First-principles data

Task: estimate the r2SCAN+rVV10 result for an isolated slab with 6 metal-atom layers built from bulk ferroelectric Pca21 HfO$_{2}$ in the (010) orientation (polar axis c, 2×1 cell, bare, doped with 2 Gd for Hf and 1 O vacancy per 53 Å² cell, dopants in the second cation layer at the face with the higher vacuum level before doping) (remark: not checked against measurements).
Answer: mean effective coordination number of Gd 6.8, mean bond length of Gd 2.357 Å, mean Bader charge of Gd 2.17 e, shortest distance from Gd to Gd 4.80 Å, shortest distance from Gd to O vacancy 2.14 Å and mean change in the bond vectors far from the dopants 0.08 Å